Calculated properties

Rb4K3O2I3 (Immm)
functional: r2SCAN+rVV10
electric field gradient Vzz at O: -0.99 ×10²¹ V/m²
asymmetry parameter η of the O EFG tensor: 0.33
abs(CQ) for O: 0.614 MHz
highest nuclear quadrupole resonance frequency of oxygen: 0.180 MHz

Hf2Pd3In (Cmmm)
functional: r2SCAN meta-GGA
mean Bader charge on hafnium atoms: 1.72 e
mean Bader charge on palladium atoms: -1.23 e
mean Bader charge on indium atoms: 0.25 e